| crystal | case | theory | remark | transition level above valence band of Si0.75Ge0.25 (+2/0) [eV] | transition level above valence band of Si0.75Ge0.25 (+1/0) [eV] |
|---|---|---|---|---|---|
| O vacancy with added 2 H near the interface of SiO2 on Si0.75Ge0.25(001) strained to Si | 0.3 Å from interface 1 on the Si0.75Ge0.25 side | r²SCAN | one site in one model; one charge is only metastable; the same calculation in HSE06 missed its lab check | -1.02 | -2.28 |